Calculated properties

Q: What does DFT-HSE06 give for Cu8SnGe (P422) (+1% uniaxial strain along [110])?
A: The N(E) within ~0.2 eV of E_F is 0.173 states/eV per atom, the strain energy E_s is 0.495 meV/atom and the longitudinal stress in uniaxial tension (+) or compression (−) is 1.105 GPa.

Q: What does DFT-PBEsol give for As3Ga2In3N2 (#8)?
A: The enthalpy of formation is -0.07 eV/atom.

Q: What does MACE-MPA-0 (machine-learned potential) give for Ag2Ni5Zr (#139)?
A: The enthalpy of formation is -0.06 eV/atom.

Q: What does DFT-r2SCAN give for Ca2CdPSb (#36)?
A: The hole eff. mass (directional harmonic avg.) is 0.460 m₀.

Q: What does BEEF-vdW give for Ba2HfO6Ta (#123) (-1% biaxial strain in the (110) plane)?
A: The average volume per atom is 14.3 Å^3/atom.

Q: What does optB88-vdW give for GePtZr (#62)?
A: The N(E) within ~0.4 eV of E_F is 0.291 states/eV per atom.

Q: What does DFT-r2SCAN give for Pd6Ta7 (#166) (on the lattice of Ta7Ni6)?
A: The N(E) within ~0.4 eV of E_F is 0.724 states/eV per atom, the arithmetic mean of the Voigt and Reuss shear moduli is 153.7 GPa, the Hill Young's modulus E_H is 410.7 GPa, the C11 is 692.7 GPa, the C12 is 299.1 GPa and the C13 is 285.1 GPa.

Q: What does r2SCAN+rVV10 give for Al2CoGa (#63) (-2% biaxial strain in the (010) plane)?
A: The average volume per atom is 13.3 Å^3/atom.